With HSE06, we obtain for GaVI2Br (space group Cmcm) a calculated bandgap of 2.35 eV. With band alignment (HSE06, as a correction to r2SCAN+rVV10), we obtain for the Ga2Al2Ge3SiSe4(0001) surface (space group R3m) (against: TiO2) a CBO with respect to rutile TiO2 (HSE06, lowest-energy surface) of 1.07 eV, a hole barrier Φh from rutile TiO2 at the HSE06 level of -3.11 eV and a limiting carrier injection barrier from rutile TiO2 (HSE06) of -3.11 eV. With spin-polarised G0W0@HSE06, we obtain for SrCe2O4 (space group R-3m) (start: HSE06) a separation between the conduction band edge and the lowest unoccupied d level in G₀W₀ starting from HSE06 of 0.00 eV. Calculations on GeAsSe (space group Pnna) with r2SCAN+rVV10 yield an E_f of -0.20 eV/atom. With r2SCAN, we obtain for BaSrZr8Tc6Bi2 (space group Pmma) a B0 of 74 GPa. With r2SCAN+rVV10, we obtain for Ba3Cu2Ge2O3 (space group I4/mmm) a shear modulus G of 40 GPa and an E of 103 GPa. Calculations on Si5O(AsO4)6 (space group R-3) with LDA yield a shear modulus G of 52 GPa and an E of 126 GPa. Calculations on stannous tungstate (space group P2_1/c) with derived from HSE06, and from the study of self-trapping (r2SCAN, with the carrier's self-interaction removed), with any spin-orbit correction yield a calculated band gap (including any spin-orbit correction) minus the self-trapped electron level depth of 1.73 eV. With r2SCAN, we obtain for the Rh11PdIn20Ga4Te4(111) surface (space group Amm2) a surface energy σ of 0.94 J/m2. Calculations on PdPtGe2 (space group P2_1/m) with r2SCAN yield a calculated density of 11.37 g/cm^3, an energy relative to the most stable decomposition products of -9 meV atom⁻¹, a cohesive energy of 4.85 eV/atom and a N(EF) of 0.26 per eV per atom. With r2SCAN, we obtain for CsIrGa4Sb2 (space group P4/mmm) a calculated bandgap of 0.00 eV. Calculations on the Pd3Au3Zn2Al4(132) surface (space group Immm) with r2SCAN yield a surface energy σ of 1.05 J/m2. Calculations on Cu3ZnRuIr3Te16 (space group R-3) with r2SCAN+rVV10 yield a B0 of 83 GPa. With r2SCAN, we obtain for PdTiF6 (space group R-3) an average volume per atom of 13.5 A^3/atom. Calculations on W3MoTe12O48 (space group P-1) with r2SCANh yield a magnetization M of 0.00 Bohr magnetons per atom. With r2SCAN, we obtain for Sc5Hf6N12 (space group P-3m1) a calculated bandgap of 0.00 eV.